Simulation summary

Formula, Case, Functional, Remark, Result
α-cristobalite SiO2(101) with 4.9 NH2 per nm², "reaction BuSH → SBu* + H* (by S-H scission, opening one of the surface's Si-O bonds; BuSH = butanethiol), 1.63 nm² cell", HSE06-D3(BJ)//r²SCAN+rVV10, "not checked against measurements; the slab has a lower form; the surface is metastable, as it has a lower form", E(adsorbed products) − E(separated reactants) 1.06 eV
melt-quenched amorphous InGaZnO4 (quench rate 3 K/ps), "O atom (bonded to 1 In, 1 Ga and 2 Zn; to 1 Ga and 2 Zn without the defect; 2.81 Å from the defect) at interstitial H (charge -1; as a hydroxyl; nearest metals Ga at 2.6 Å, Ga at 2.6 Å, Zn at 3.1 Å, Zn at 3.1 Å and Zn at 3.2 Å)", HSE06 on r²SCAN geometries, "such values missed their lab check; a learned potential made the glass; metals trap two of the electrons, and in HSE06 such forms are almost never as stable as charge +1; includes a lasting rearrangement of the glass; the sign means little, as η is near 1", ¹⁷O quadrupole coupling constant (C_Q) 2.36 MHz
pristine (0001) facet of α-phase Al2O3, "surface Al atom (bonded to 6 O; 0.7 Å below the adsorbate-free surface's top heavy atom) beside reacted SiCl4 (split into Cl3Si (on Al and O) and Cl (on Al)), surface concentration Γ = 0.73 nm⁻²", PBEsol ΔSCF on r²SCAN+rVV10 geometries, "its lab check passed, but had no case like this; other products may be lower", ΔBE(Al 2p3/2) vs. the substrate peak 0.18 eV
gaseous InMe3(NHMe2), name: (dimethylamine)trimethylindium, ωB97M-V without VV10//ωB97X-D3(BJ), not checked against measurements, orientationally averaged static electronic polarizability 17.0 Å³
amorphous In2O3 (a-In2O3), "O atom (bonded to 4 In at 2.03 to 2.31 Å), melt-quench model no. 2, without defects", LAK on r²SCAN geometries, such values missed their lab check; a learned potential made the glass, ¹⁷O quadrupole coupling constant (C_Q) 1.90 MHz
"MeSH adsorbed on Si(100)-(2×1), with one H on each dimer atom", "adsorbed as the whole molecule, 0.85 per square nanometre", rev-vdW-DF2//r²SCAN+rVV10, not checked against measurements, adsorbate binding energy E_b (more negative = stronger binding) -0.25 eV
"HfCl4 adsorbed on fluorinated rutile GeO2(110), with 5.6 terminal F and 5.6 bridging F per nm²", "coverage 0.93 per nm², intact", r²SCAN+rVV10, -, "total Bader charge summed over the adsorbate atoms, net of nuclear charge 0.06 e; vacuum level shift ΔE_vac due to adsorption 0.65 eV"
an isolated pair of neutral Al and V atoms, "lowest electronic state found, spin-unrestricted", scalar-relativistic r²SCAN, -, ⟨S²⟩ value at R = 1 Å 2.69; ⟨S²⟩ value at R = 1.1 Å 2.24; ⟨S²⟩ value at R = 1.2 Å 2.13; ⟨S²⟩ value at R = 1.3 Å 2.03; ⟨S²⟩ value at R = 1.4 Å 2.04; ⟨S²⟩ value at R = 1.5 Å 2.11
amorphous In-Ga oxide (In:Ga = 3:1), "In atom (with a share of the trapped electrons; neighbours O at 2.07, 2.22, 2.23 and 2.34 Å; H at 1.70 Å; nearest metal Ga at 2.88 Å; 1.7 Å from the defect) at an O vacancy holding one H (charge -1; as H on metal; the missing O was bonded to 4 In; nearest metals Ga at 1.6 Å, In at 2.2 Å, In at 2.3 Å, In at 2.6 Å and In at 3.7 Å)", r²SCAN ΔSCF, "not checked against measurements; a learned potential made the glass; it may ionize in a larger cell; metals trap two of the electrons, and in HSE06 such forms are almost never as stable as charge +1; without the cell's charged background, about 0.2 eV higher per unit of positive charge", ΔE_B(In 3d) with respect to the pristine-film In average 0.25 eV
clean molybdenum (110) surface, "reaction [O]* + MoCl5 → Cl* + [O]MoCl4* at a full inhibitor layer of pivalic acid (bound by tBuCOOH → C5H9O* + O* + ½ H2; 2.6 per nm²), in-plane cell area 1.54 nm², pressure of the gas 10 Pa", transition-state theory on rev-vdW-DF2//r²SCAN+rVV10, "not checked against measurements; from a constrained structure, not a true saddle; other bonds change too; the adsorbed precursor is ionized, so this holds only at about one per cell; the product can fall back, so it assumes a further step that takes 1 s; the rate leaves out the wait in a deeper state, so may be far too fast; the top may be a constrained point on the way into the layer; with estimated vibrations", "log10 of the site-normalized net reaction rate in s⁻¹ at 250 °C, with competing channels neglected -3.3; log10 of the site-normalized net reaction rate in s⁻¹ at 400 °C, with competing channels neglected -5.8; log10 of the site-normalized net reaction rate in s⁻¹ at 550 °C, with competing channels neglected -7.3"
gaseous SnMe2(NC4H8), name: dimethyl(pyrrolidino)tin, ωB97M-V//ωB97X-D3(BJ), not checked against measurements, adiabatic electron affinity 1.75 eV
amorphous In-Ga-Zn oxide (In:Ga:Zn = 1:3:6), "Zn atom (bonded to 4 O at 1.94 to 2.02 Å) (the lower in coupling of 2 such), defect-free, quenched sample 3", r²SCAN with semicore states, such values missed their lab check; a learned potential made the glass, C_Q(⁶⁷Zn) -18.5 MHz
reaction Rh(acac)(CO)2* → Rh(CH3C(O)CHC(CH2)O)(CO)2* + H* on Rh(111) precovered with 10.2 H per nm², "1.57 nm² cell, acac: acetylacetonate", harmonic transition-state theory on RPBE//rev-vdW-DF2, "may be too fast, as any rise to the separated fragments isn't counted", "log10 of the forward rate constant in s⁻¹ at 200 °C 6.4; log10 of the forward rate constant in s⁻¹ at 300 °C 7.4; log10 of the forward rate constant in s⁻¹ at 400 °C 8.2; log10 of the reactive sticking coefficient at 300 °C, neglecting site blocking by the layer -8.8"
Cu adatom on a pseudomorphic monolayer of Ru on Cu(111), -, transition-state theory on RPBE, "not checked against measurements; the adatom is metastable, as it's lower once it enters or rearranges the surface; the adatom is partly embedded, or the surface buckles under it; the program warned about an electronic state; the added element's arrangement is assumed; the prefactor is assumed, and may be tenfold off", hopping rate per path in the easiest direction at 25 °C 3.5e+10 s⁻¹; hopping rate per path in the easiest direction at 100 °C 1.2e+11 s⁻¹
gas-phase reaction Cu(mmp)2 → Cu(mmp) + mmp, mmp: 1-methoxy-2-methyl-2-propoxo, a collision-limit estimate on ωB97M-V//PBE0-D3(BJ), not checked against measurements, "maximum possible log10 k∞ at 200 °C, k∞ in s⁻¹ -14.8; maximum possible log10 k∞ at 300 °C, k∞ in s⁻¹ -8.5; maximum possible log10 k∞ at 400 °C, k∞ in s⁻¹ -4.1"
added Zn atom in a-In2O3, E_F = (E_VBM + E_CBM)/2, r²SCAN+rVV10 on r²SCAN geometries, not checked against measurements; a learned potential made the glass, preferred charge state 2 e
CHC adsorbed on Ru(0001) with a precoverage of 3.9 CN nm⁻², surface cell area 1.02 nm², rev-vdW-DF2, -, q_Bader(ads) -0.67 e; adsorption-induced work function shift Δφ -0.20 eV; harmonic ν_max of the adsorbate 3060 cm^-1
intermediate complex in the ligand exchange TiCl4 + BH3 → TiHCl3 + BH2Cl in the gas phase, "singlet, both breaking and forming bonds present", ωB97X-D3(BJ), -, B-Cl bond distance (bond that forms during the reaction) 1.89 angstrom; B–Cl Mayer BO (bond made in the reaction) 0.88
a-InGaZnO (In:Ga:Zn = 1:1:4), "O atom (of a hydroxyl; neighbours Zn at 2.01 Å (which has 4 O), Zn at 2.09 Å (5 O), In at 2.21 Å (6 O); H at 0.974 Å; 0.97 Å from the defect) at interstitial H (charge +1; as a hydroxyl; nearest metals Zn at 2.3 Å, Zn at 2.5 Å, Zn at 2.5 Å, In at 2.6 Å and Ga at 2.7 Å), smeared by 1 eV, energy axis anchored to the peak position measured for ZnO", r²SCAN with half a core hole, such values missed their lab check; a learned potential made the glass, O K-edge onset energy (σ = 0.25 Mb) 533.72 eV; centroid energy of the O K-edge absorption spectrum between 528 and 548 eV 540.08 eV; energy of the 1st of 3 peaks in the oxygen K-edge X-ray absorption spectrum 537.6 eV; absorption peak position E_peak at the O K edge (peak 2 of 3) 539.4 eV; O K-edge XANES peak position (peak 3 of 3) 545.0 eV
bare Co(0001), "S atom (in F4S; bonded to 4 F) of reacted SF6 (split into F4S (on Co) and 2 × F (on Co)), coverage 1.19 per nm²", r²SCAN on r²SCAN+rVV10 geometries, other products may be lower, "ground-state QTAIM charge of S 2.60 e; net Bader charge of the core-ionized sulfur atom, core-hole charge included 1.90 e; spin magnetic moment localised on the sulfur site in the ground state (GS) -0.01 Bohr magnetons; on-site spin magnetic moment μ_s of S (XPS final state, with core hole) -0.53 Bohr magnetons; extra electrons in the adsorbate's Bader volumes with the core hole relative to the ground state (overestimate of charge transfer) 1.02"
"Cd–I pair (neutral atoms, isolated)", "CM-frame energies, classical scattering off the repulsive wall of the lowest electronic state found", scalar-relativistic PBE0, not checked against measurements, momentum-transfer cross section at 100 eV 5.54 Å²; momentum-transfer cross section at 300 eV 3.62 Å²; momentum-transfer cross section at 1000 eV 2.06 Å²; momentum-transfer cross section at 3000 eV 1.11 Å²
reaction Ti(N(CH3)2)2(NH)* + H* → Ti(N(CH3)2)(NH)* + HN(CH3)2* on N/Ti-terminated TiN(100), -, rev-vdW-DF2, "this method missed its lab check; the saddle is only one stage's, and another may be higher; DFT didn't follow the whole path", energy barrier measured from the isolated adsorbed reactants 1.51 eV
fluorine substituting for oxygen in amorphous indium gallium zinc oxide (In:Ga:Zn = 2:2:1), "O site, d(Ga–O) = 1.83, 1.87 Å and d(In–O) = 2.19 Å in the defect-free cell", r2SCAN meta-GGA, a learned potential made the glass; not checked against measurements; one site in one model; in a larger cell the conduction band may take its electrons, trap depth E_c − E_t (+1/−1) -0.74 eV
SiFI3(a) → SiI3(a) + F(a) on the (110) face of CsCl-prototype RuSi terminated by both Ru and Si, -, rev-vdW-DF2, not checked against measurements, reaction energy with each species adsorbed separately -0.96 eV